Computed values

HF2⁻ attack on Si(SiH3)3–Cl (molecular model of silicon after a halogen etch) in water with rupture of the Si–Cl bond, 3 further explicit waters, etchant at 1 mol/L, associative path / r2SCAN-D4/SMD//B3LYP-D4 (remark: this method missed its lab check; no saddle was found, so a constrained structure stands in for it) / Gibbs energy of the second transition state relative to the separated reactants (Si-Cl breaks, 25 °C): -7.1 kJ/mol
HF attack on a SiH2(GeH3)-GeH3 cluster representing SiGe with Si–Ge bond rupture in aqueous medium, 6 further explicit waters, etchant at 1 mol/L, associative path / ωB97M-V/SMD//B3LYP-D4 (remark: this method missed its lab check; no saddle was found, so a constrained structure stands in for it) / Gibbs energy of the second transition state relative to the separated reactants (Si-Ge breaks, 25 °C): 87.2 kJ/mol
the aqueous cleavage of the Si-N bond of Si(OH)3-NHSiH3 (a cluster model of silicon nitride) by water, 4 further explicit waters, in pure water, associative path / ωB97M-V/SMD//B3LYP-D4 (remark: this method missed its lab check; in ωB97M-V/SMD it lies below a neighboring minimum, so is no barrier from that side) / Gibbs energy of the second transition state relative to the separated reactants (H transfer, 25 °C): 85.0 kJ/mol / Gibbs energy of the third transition state relative to the separated reactants (2 H transfers, 25 °C): 83.5 kJ/mol
Zn(OH)(H2O)2-OZn(OH)(H2O)2 cluster (model of an In-, Ga-, Zn- or Sn-based oxide such as IGZO or ITO) undergoing Zn-O bond cleavage by oxalic acid in aqueous solution, 3 further explicit waters, etchant at 1 mol/L, a path on which the metal first binds the new group / r2SCAN-D4/SMD//B3LYP-D4 (remark: this method missed its lab check; no saddle was found, so a constrained structure stands in for it; includes the metal's uptake of water; the metal may hold too few waters; forms with a further bridge, which can be much lower, were left out) / Gibbs energy of the second transition state relative to the separated reactants (Zn-O forms, 25 °C): -84.1 kJ/mol
silicon–oxygen bond rupture by HF together with a second HF in water for the Si(CH3)(OH)2–OSi(OH)3 cluster representing a low-k organosilicate, 3 further explicit waters, etchant at 1 mol/L, its parts already together, associative path / r2SCAN-D4/SMD//B3LYP-D4 (remark: this method missed its lab check; in ωB97M-V/SMD it lies below a neighboring minimum, so is no barrier from that side) / Gibbs energy of the second transition state relative to the separated reactants (Si-O breaks and 2 H transfers, 25 °C): 41.4 kJ/mol
aqueous cleavage of the Si-O bond of Si(OH)3-OC(O)CH3 (a cluster model of deposited SiO2) by water (helped by H3PO4), 3 further explicit waters, etchant at 1 mol/L, associative path / LC-ωPBE-D3(BJ)/SMD//B3LYP-D4 (remark: this method missed its lab check; in ωB97M-V/SMD it lies below a neighboring minimum, so is no barrier from that side) / Gibbs energy of the second transition state relative to the separated reactants (H transfer, 25 °C): 30.5 kJ/mol
aqueous scission of the silicon–nitrogen bond in Si(CH2SiH3)(OH)2-NHSiH3 (a molecular model for SiCN) by H3PO4 in the presence of H3O⁺, 3 further explicit waters, etchant at 1 mol/L, its parts already together, associative path / r2SCAN-D4/SMD//B3LYP-D4 (remark: this method missed its lab check; in ωB97M-V/SMD it lies below a neighboring minimum, so is no barrier from that side) / Gibbs energy of the second transition state relative to the separated reactants (Si-N breaks, 25 °C): 7.5 kJ/mol
H3PO4 attack on a Si(OH)3-OSiH3 cluster representing SiO2 with Si–O bond rupture in aqueous medium, no further explicit waters, etchant at 1 mol/L, associative path / ωB97M-V/SMD//B3LYP-D4 (remark: this method missed its lab check; in ωB97M-V/SMD it lies below a neighboring minimum, so is no barrier from that side) / Gibbs energy of the second transition state relative to the separated reactants (Si-O breaks, 25 °C): 56.3 kJ/mol
breaking of the Si-O bond of Si(OH)2F-OH by HF and H3PO4 together in aqueous medium, 3 further explicit waters, etchant at 1 mol/L, its parts already together, associative path / LC-ωPBE-D3(BJ)/SMD//B3LYP-D4 (remark: this method missed its lab check; in ωB97M-V/SMD it lies below a neighboring minimum, so is no barrier from that side) / Gibbs energy of the second transition state relative to the separated reactants (H transfer, 25 °C): 23.4 kJ/mol
the aqueous cleavage of the Si-O bond of Si(CH2CH2CF3)(OH)2-OSiH3 (a cluster model of a low-k film or a silane's monolayer) by HF, 3 further explicit waters, etchant at 1 mol/L, associative path / LC-ωPBE-D3(BJ)/SMD//B3LYP-D4 (remark: this method missed its lab check; in ωB97M-V/SMD it lies below a neighboring minimum, so is no barrier from that side) / Gibbs energy of the second transition state relative to the separated reactants (H transfer, 25 °C): 53.4 kJ/mol / Gibbs energy of the third transition state relative to the separated reactants (Si-O breaks, 25 °C): 56.2 kJ/mol
B-O bond cleavage in B(OH)2-OSi(OH)3 (a borosilicate glass cluster model) by H3PO4 with H3O⁺ in aqueous solution, 3 further explicit waters, etchant at 1 mol/L, its parts already together, associative path / r2SCAN-D4/SMD//B3LYP-D4 (remark: this method missed its lab check; in ωB97M-V/SMD it lies below a neighboring minimum, so is no barrier from that side) / Gibbs energy of the second transition state relative to the separated reactants (H transfer, 25 °C): 49.8 kJ/mol / Gibbs energy of the third transition state relative to the separated reactants (B-O breaks, 25 °C): 56.5 kJ/mol
the aqueous cleavage of the Si-Ge bond of SiH3-GeH3 (a cluster model of SiGe) by NH2O⁻, 3 further explicit waters, etchant at 1 mol/L, associative path / r2SCAN-D4/SMD//B3LYP-D4 (remark: this method missed its lab check; no saddle was found, so a constrained structure stands in for it) / Gibbs energy of the second transition state relative to the separated reactants (Si-Ge breaks, 25 °C): 23.2 kJ/mol